Within rev-vdW-DF2, MoPtSe$_2$Te$_2$ [Cm] is found to have a near-Fermi-level density of states (DOS, window half-width ≈ 0.2 eV) of 0.569 states/eV per atom.

Within r2SCAN meta-GGA, TaFeCo$_4$ [F$\bar{4}$3m] is found to have a near-Fermi-level density of states (DOS, window half-width ≈ 0.2 eV) of 0.992 states/eV per atom, a spin polarization around the Fermi energy of -60.01 % and a maximum spin magnetic moment on a single atom of 2.994 μ_B.